Simulation summary

Within r2SCAN with half a core hole, an O atom (neighbours Ga at 1.89 Å (which has 4 O), Ga at 2.04 Å (5 O), Zn at 2.08 Å (4 O), Zn at 2.16 Å (4 O); 3.71 Å from the defect) at an O vacancy (charge +2; the missing O was bonded to 1 Ga and 2 Zn; nearest metals Zn at 2.3 Å, Zn at 3.0 Å, Ga at 3.4 Å, Zn at 3.5 Å and Ga at 3.6 Å) in a-InGaZnO$_4$ (broadening = 1 eV, energy calibrated to expt. ZnO peak) (remark: such values missed their lab check; a learned potential made the glass; includes a lasting rearrangement of the glass) is found to have a X-ray absorption onset E$_{onset}$ at the O K edge (0.25 Mb criterion) of 532.33 eV, an O K-edge absorption centroid position in the 528–548 eV window of 538.78 eV, an oxygen K-edge absorption peak energy (1st of 2 peaks) of 535.3 eV and an O K-edge NEXAFS peak energy (2nd peak out of 2) of 541.2 eV.